Calculated properties

- amorphous Si84Mg16 oxynitride with 69% N: r2SCAN+rVV10 (remark: a learned potential made the glass) electronic dielectric constant 3.55, static dielectric constant 8.31
- amorphous Hf54La46 oxynitride with 33% N: r2SCAN+rVV10 (remark: a learned potential made the glass) electronic dielectric constant 5.11, static dielectric constant 24.9
- amorphous Si41B34Ca25 oxide: r2SCAN+rVV10 (remark: a learned potential made the glass) electronic dielectric constant 2.44, static dielectric constant 6.31
- a-Ge<sub>34</sub>Sb<sub>13</sub>Te<sub>23</sub>Se<sub>30</sub>: r2SCAN+rVV10 (remark: a learned potential made the glass) electronic dielectric constant 14.5, static dielectric constant 32.0
- a-Ge<sub>20</sub>Si<sub>30</sub>Te<sub>19</sub>Se<sub>31</sub>: r2SCAN+rVV10 (remark: a learned potential made the glass) electronic dielectric constant 9.28, static dielectric constant 13.1
- a-(Ga<sub>2</sub>O<sub>3</sub>)<sub>0.709</sub>(ZrO<sub>2</sub>)<sub>0.291</sub>: r2SCAN+rVV10 (remark: a learned potential made the glass) electronic dielectric constant 3.75, static dielectric constant 14.4
- a-Al<sub>0.54</sub>Hf<sub>0.46</sub>O<sub>1.323</sub>N<sub>0.271</sub>: r2SCAN+rVV10 (remark: a learned potential made the glass) electronic dielectric constant 3.97, static dielectric constant 14.1
- amorphous Ga68In32 oxide: r2SCAN+rVV10 (remark: a learned potential made the glass) electronic dielectric constant 3.90, static dielectric constant 13.7
- a-SiON<sub>0.667</sub>: r2SCAN+rVV10 (remark: a learned potential made the glass) electronic dielectric constant 2.96, static dielectric constant 5.98
- amorphous Hf50Mg26Al24 oxynitride with 50% N: r2SCAN+rVV10 (remark: a learned potential made the glass) electronic dielectric constant 4.98, static dielectric constant 19.4
- amorphous Zr76Y24 oxide: r2SCAN+rVV10 (remark: a learned potential made the glass) electronic dielectric constant 4.49, static dielectric constant 22.2
- a-(Al<sub>2</sub>O<sub>3</sub>)<sub>0.672</sub>(HfO<sub>2</sub>)<sub>0.276</sub>(Ta<sub>2</sub>O<sub>5</sub>)<sub>0.052</sub>: r2SCAN+rVV10 (remark: a learned potential made the glass) electronic dielectric constant 3.27, static dielectric constant 11.6
- a-(SiO<sub>2</sub>)<sub>0.8</sub>(TiO<sub>2</sub>)<sub>0.2</sub>: r2SCAN+rVV10 (remark: a learned potential made the glass; the cells have voids) electronic dielectric constant 2.51, static dielectric constant 5.11
- a-La<sub>0.62</sub>Hf<sub>0.38</sub>O<sub>1.449</sub>N<sub>0.161</sub>: r2SCAN+rVV10 (remark: a learned potential made the glass) electronic dielectric constant 4.57, static dielectric constant 26.5
- a-(SnO<sub>2</sub>)<sub>0.494</sub>(Ga<sub>2</sub>O<sub>3</sub>)<sub>0.169</sub>(In<sub>2</sub>O<sub>3</sub>)<sub>0.13</sub>(ZnO)<sub>0.208</sub>: r2SCAN+rVV10 (remark: a learned potential made the glass) electronic dielectric constant 4.19, static dielectric constant 16.0
- amorphous Zr31Hf28Ta23Ti18 oxide: r2SCAN+rVV10 (remark: a learned potential made the glass) electronic dielectric constant 4.61, static dielectric constant 21.5
- amorphous P10Se80Te10: r2SCAN+rVV10 (remark: a learned potential made the glass) electronic dielectric constant 8.77, static dielectric constant 14.0
- a-(Ta<sub>2</sub>O<sub>5</sub>)<sub>0.708</sub>(La<sub>2</sub>O<sub>3</sub>)<sub>0.179</sub>(ZnO)<sub>0.113</sub>: r2SCAN+rVV10 (remark: a learned potential made the glass) electronic dielectric constant 4.16, static dielectric constant 19.6
- a-Si<sub>31</sub>C<sub>43</sub>H<sub>26</sub> (at.%, ρ = 2.373 g/cm³): r2SCAN+rVV10 (remark: a learned potential made the glass) electronic dielectric constant 6.02, static dielectric constant 8.71
- a-Si<sub>0.76</sub>B<sub>0.24</sub>O<sub>1.742</sub>N<sub>0.092</sub>: r2SCAN+rVV10 (remark: a learned potential made the glass) electronic dielectric constant 2.23, static dielectric constant 3.91
- amorphous In62Ga38 oxide: r2SCAN+rVV10 (remark: a learned potential made the glass) electronic dielectric constant 4.20, static dielectric constant 15.1
- a-(Ta<sub>2</sub>O<sub>5</sub>)<sub>0.75</sub>(Al<sub>2</sub>O<sub>3</sub>)<sub>0.25</sub>: r2SCAN+rVV10 (remark: a learned potential made the glass) electronic dielectric constant 3.82, static dielectric constant 15.8
- amorphous Si68Al32 oxide: r2SCAN+rVV10 (remark: a learned potential made the glass) electronic dielectric constant 2.23, static dielectric constant 4.48
- a-(SiO<sub>2</sub>)<sub>0.667</sub>(B<sub>2</sub>O<sub>3</sub>)<sub>0.19</sub>(MgO)<sub>0.143</sub>: r2SCAN+rVV10 (remark: a learned potential made the glass) electronic dielectric constant 2.27, static dielectric constant 4.65
- a-(Ta<sub>2</sub>O<sub>5</sub>)<sub>0.429</sub>(ZrO<sub>2</sub>)<sub>0.571</sub>: r2SCAN+rVV10 (remark: a learned potential made the glass) electronic dielectric constant 4.45, static dielectric constant 19.5
- a-Si<sub>0.95</sub>Al<sub>0.05</sub>O<sub>0.907</sub>N<sub>0.712</sub>: r2SCAN+rVV10 (remark: a learned potential made the glass) electronic dielectric constant 3.00, static dielectric constant 5.90
- a-(Ta<sub>2</sub>O<sub>5</sub>)<sub>0.384</sub>(Al<sub>2</sub>O<sub>3</sub>)<sub>0.216</sub>(HfO<sub>2</sub>)<sub>0.4</sub>: r2SCAN+rVV10 (remark: a learned potential made the glass) electronic dielectric constant 3.93, static dielectric constant 15.7
- a-Ge<sub>24</sub>As<sub>30</sub>Te<sub>26</sub>S<sub>20</sub>: r2SCAN+rVV10 (remark: a learned potential made the glass) electronic dielectric constant 11.8, static dielectric constant 18.2
- a-(SiO<sub>2</sub>)<sub>0.617</sub>(Al<sub>2</sub>O<sub>3</sub>)<sub>0.13</sub>(La<sub>2</sub>O<sub>3</sub>)<sub>0.105</sub>(SrO)<sub>0.148</sub>: r2SCAN+rVV10 (remark: a learned potential made the glass) electronic dielectric constant 2.79, static dielectric constant 9.11
- a-Si<sub>0.82</sub>B<sub>0.18</sub>O<sub>1.141</sub>N<sub>0.513</sub>: r2SCAN+rVV10 (remark: a learned potential made the glass) electronic dielectric constant 2.64, static dielectric constant 4.82
- a-Ge<sub>27</sub>Te<sub>36</sub>Se<sub>27</sub>S<sub>10</sub>: r2SCAN+rVV10 (remark: a learned potential made the glass) electronic dielectric constant 10.1, static dielectric constant 16.1
- a-Ge<sub>20</sub>Si<sub>14</sub>Sb<sub>20</sub>Te<sub>46</sub>: r2SCAN+rVV10 (remark: a learned potential made the glass) electronic dielectric constant 16.0, static dielectric constant 25.8